| crystal | symmetry | case | functional | remark | result |
|---|---|---|---|---|---|
| InGaZnO4 | P2/m | W on In's site next to Zn on Ga's site, with its cations ordered, on the In site with 6 O neighbours at a mean 2.19 Å, net spin 1 μB at charge +1 and 2 μB at charge 0, in a metastable form at charge +1 | hybrid DFT (HSE06) | from an extrapolated curve; such barriers missed their lab check, and real ones can be far lower | Marcus capture barrier (electron capture at charge +1) 0.17 eV; classical capture barrier from the configuration-coordinate curves (hole capture at charge 0) 1.32 eV; Marcus capture barrier (hole capture at charge 0) 1.08 eV |
| aluminum nitride AlN | - | nitrogen interstitial (Nᵢ), net spin moment: 1 μB for charge 0, 0 μB for charge -1 | DD-r2SCAN | such barriers missed their lab check, and real ones can be far lower | Marcus capture barrier (hole capture at charge -1) 0.65 eV |
| quartz (SiO₂) | P3₂21 | carbon-on-silicon substitution neighboring an oxygen vacancy (C_Si–V_O), spin magnetic moments of 0 and 1 μB in charge states -2 and -3, respectively, metastable in charge state -2 | DD-r2SCAN | it has rearranged away from the named sites; an unsure charge correction; other motions may carry the capture; one vibration describes it poorly; from an extrapolated curve; such barriers missed their lab check, and real ones can be far lower | Marcus capture barrier (hole capture at charge -3) 2.05 eV |
| Si | - | substitutional antimony dopant neighboring a substitutional zinc dopant (Sb_Si–Zn_Si), net spin moment: 1 μB for charge 0, 0 μB for charge -1 | hybrid DFT (HSE06) | the carrier changes its orbital on the way; such barriers missed their lab check, and real ones can be far lower | Marcus capture barrier (electron capture at charge 0) 1.11 eV; Marcus capture barrier (hole capture at charge -1) 0.08 eV |
| monoclinic ZrO2 | P21/c | interstitial C, net spin 1 μB at charge -3 and 0 μB at charge -4, in a metastable form at charge -4 | HISS | one charge is never the lowest (negative U); the same atoms are lower as another defect; the host also self-traps holes; such barriers missed their lab check, and real ones can be far lower | Marcus capture barrier (hole capture at charge -4) 2.22 eV |
| anatase TiO₂ | I4₁/amd | iron-on-titanium substitution (Fe_Ti), net spin moment: 4 μB for charge +2, 3 μB for charge +1 | hybrid DFT (HSE06) | the same atoms are lower as another defect; the spin is unsure; the carrier changes its orbital on the way; the host also self-traps holes; such barriers missed their lab check, and real ones can be far lower | Marcus capture barrier (hole capture at charge +1) 0.03 eV |